First-principles data

Formula, Space group, System, Method, Remark, Result
Sr₃HfFeRuO₉, #156, -, PBEsol+U, -, density of states within about 0.4 eV of the Fermi level 0.463 states/eV per atom; spin polarisation near the Fermi level 14.19 %; largest spin moment on one atom 4.204 μB
TaVMo₂O₁₁, #160, -, r2SCAN+D3(BJ), -, mean electron mass 0.84 m_e
Ti₃Nb₂Ru₅, #123, -, PET-OMat-S (machine-learned potential), without LO-TO splitting, top optical phonon 332 cm-1
TiNbMo₂Al₁₂, #139, "neutral Mo vacancy (V(Mo)), 32-atom simulation cell", HSE06, -, density of states within about 0.4 eV of the Fermi level 0.185 states/eV per atom